r²SCAN+rVV10 gives a (100) slab of tetragonal YAgTe₂ (P4̄2₁m) (film thickness 17.3 Å) a conduction band minimum below the vacuum level of 4.6 eV.
PBEsol predicts that trigonal MnP₂O₆ (P3̄1m) has a maximum local spin moment of 4.430 μB.
PBEsol gives In substituting for Si (site 1 of 7) in rhombohedral ordered Ge₀.₁₂₅Si₀.₈₇₅ (R3m) (1 out of 28) an a-axis length of 3.872 angstrom, a cell length c of 38.26 angstrom, an average distance from the impurity site to the 4 nearest atoms of 2.539 angstrom and a relative change in volume per atom of 1.661 %.
PBEsol gives tetragonal FeCoNi₆ (P4/mmm) an a-axis length of 3.476 angstrom and a cell length c of 6.964 angstrom.
PBEsol gives Cu substituting for Mg in monoclinic MgCd₂Se₃ (P2₁) (1 out of 4) (remark: doubtful) a total magnetic moment per cell of 0.425 μB and a maximum local spin moment of 0.123 μB.
revTPSS predicts that hexagonal Ge₃C (P6₃mc) has a mean density of states in a window of roughly ±0.4 eV centred on EF of 0.155 states/eV per atom.
r²SCAN+rVV10 gives a neutral vacant S site (site 1 of 3) in monoclinic WMo₂S₃Se₃ (Cm) (27-atom supercell, elemental reference states) (remark: doubtful: it includes the strain energy of another functional's geometry) an E_f of 3.4 eV.
PBE+D3(BJ) gives a sheet of In2SeS (P3m1) (2 layers) an E_vac − E_VBM of 5.7 eV.
PBEsol predicts that a neutral O vacancy in rutile SnO2 (P42/mnm) (24-atom cell) has a mean outward displacement of first-shell atoms from the defect site of -0.060 angstrom and a maximum displacement of a host atom from its unrelaxed position of 0.077 angstrom.
PBE gives monoclinic Li₁₂Cl₉IBr₂ (C2/m) an enthalpy of formation of -1.7 eV/atom.
r²SCAN predicts that a (112̄0) slab of rhombohedral Si₃C (R3m) (film thickness 9.9 Å) has a vacuum work function of 4.9 eV.
PBE predicts that a (010) slab of orthorhombic ordered Zr₀.₅Ti₀.₅Si (Pmc2₁) (film thickness 15.4 Å) has a vacuum work function of 3.7 eV.